Rb2Te3 (space group Pnma, orthorhombic) | r²SCAN+rVV10 | density: 4.60 g cm⁻³ | decomposition energy (negative if stable): -22 meV per atom | atomization energy per atom: 2.71 eV atom⁻¹
GdV3O9 (space group P21/m) | r²SCAN+rVV10 | density: 5.39 g cm⁻³ | decomposition energy (negative if stable): 88 meV per atom | atomization energy per atom: 6.22 eV atom⁻¹
GeTe2 (germanium ditelluride) (space group P-3m1, trigonal) | r²SCAN+rVV10 | density: 6.69 g cm⁻³ | decomposition energy (negative if stable): 98 meV per atom | atomization energy per atom: 2.97 eV atom⁻¹ | Fermi-level density of states: 0.50 per eV per atom
pyrochlore cadmium pyroniobate | r2SCAN | density: 6.19 g cm⁻³ | decomposition energy (negative if stable): 13 meV per atom | atomization energy per atom: 5.52 eV atom⁻¹ [measured: density 6.28 g/cm³ (cubic, 298 K)]
CaLaMgTaO6 (space group P2_1, monoclinic) | r²SCAN+rVV10 | density: 6.53 g cm⁻³ | decomposition energy (negative if stable): -29 meV per atom | atomization energy per atom: 6.82 eV atom⁻¹
BaGe4O9 (barium tetragermanate) (space group C2, monoclinic) | r2SCAN | density: 5.20 g cm⁻³ | atomization energy per atom: 5.15 eV atom⁻¹ [measured: BaGe4O9 (hexagonal): density 5.09 g/cm³]
Ba7Sr8CrO16 (space group C2/m, monoclinic) | r²SCAN0 | density: 5.57 g cm⁻³ | decomposition energy (negative if stable): 80 meV per atom
perovskite calcium manganite (space group Pnma, orthorhombic) | r²SCAN+U+rVV10 | density: 4.64 g cm⁻³ | decomposition energy (negative if stable): -2 meV per atom